{"compound": "LiMnCl3", "space_group": "R-3, rhombohedral", "method": "r2SCANh", "calculated energy band gap [eV]": 4.6}
{"compound": "Nb3MoRu2", "space_group": "Cmmm, orthorhombic", "system": "(010) surface plane, 13.4 Å thick film", "method": "HSE06 hybrid DFT", "calculated energy band gap [eV]": 0.0}
{"compound": "Sn2O3", "space_group": "R-3, rhombohedral", "method": "sX-LDA", "calculated energy band gap [eV]": 2.8}
{"compound": "Ta2HfVC3", "space_group": "P1, triclinic", "method": "TM", "calculated energy band gap [eV]": 0.0}
{"compound": "TiMnFePt", "space_group": "F-43m, cubic", "system": "(110) surface plane, 6.4 Å thick film", "method": "PBEsol+DMFT", "calculated energy band gap [eV]": 0.0}
{"compound": "CdSnO3", "space_group": "P21/m, monoclinic", "system": "(010) surface plane, 9.8 Å thick film", "method": "HSE06 hybrid DFT", "calculated energy band gap [eV]": 2.3, "experiment": "bulk CdSnO3 (perovskite): band gap = 3.0 eV"}
{"compound": "InAl3As3Sb", "space_group": "P3m1, trigonal", "system": "(11-20) surface plane, 4.2 Å thick film", "method": "HSE06 hybrid DFT", "calculated energy band gap [eV]": 2.5}
{"compound": "In2ZrF6", "space_group": "C2/m, monoclinic", "system": "(010) surface plane, 7.7 Å thick film", "method": "HSE12s", "calculated energy band gap [eV]": 4.1}
{"compound": "Cs2PdTe2", "space_group": "Immm, orthorhombic", "system": "(100) surface plane, 8.1 Å thick film", "method": "HSE06 hybrid DFT", "calculated energy band gap [eV]": 0.7}
{"compound": "Cd2SnO4", "space_group": "C2/m, monoclinic", "system": "(110) surface plane, 12.5 Å thick film", "method": "HSE06 hybrid DFT", "calculated energy band gap [eV]": 2.2}
{"compound": "BaPt2In", "space_group": "P63/mmc, hexagonal", "system": "(10-10) surface plane, 12.0 Å thick film", "method": "HSE06 hybrid DFT", "calculated energy band gap [eV]": 0.0}
{"compound": "MgPbSnS3", "space_group": "P3m1", "system": "(11-20) surface, 7.9 Å film", "method": "HISS", "calculated energy band gap [eV]": 2.2}